According to r²SCAN, an O atom occupying a N lattice site next to the N vacancy (ON–VN) in w-aluminium nitride (q = 0) (remark: such values missed their lab check) has a N 1s binding-energy shift from the defect-free crystal in the initial-state approximation (average of 2 atoms 4.7 Å from the defect center) of -0.18 eV. According to r²SCAN, an Al atom occupying an Y lattice site (AlY) in cubic yttrium sesquioxide (site 8a, first coordination shell 6 × O, average site–O distance 2.28 Å) (remark: this charge state isn't settled) has a r_min(Al–O), charge state q = -1 of 1.95 angstrom and a Δr(Al) from the lattice site, q = -1 of 0.03 angstrom. According to RPBE//rev-vdW-DF2, cubic PdP3 (palladium triphosphide) (Im-3) (remark: not checked against measurements; counts from a falsely ferromagnetic state of an element) has a formation energy per atom (from solid Pd and black phosphorus) of -0.28 eV per atom. At the HSE06 on r²SCAN geometries level, an Co atom inserted into amorphous Si3N4 (+2 charge state, Fermi level at the middle of the gap, averaged over supercells using the most stable site in each) (remark: not checked against measurements; a learned potential made the glass; the guest binds to a flaw of the glass in some cells) shows a solution energy relative to a free Co atom of -2.07 eV.